Calculated properties

Formula & Space group & System & Functional & Density of states within about 0.2 eV of the Fermi level [states/eV per atom] & Largest spin moment on one atom [μB] \\
\hline
FeTa(110) & Pm-3m & film thickness 4.3 Å & DFT (PBEsol) & 0.884 & 0.000 \\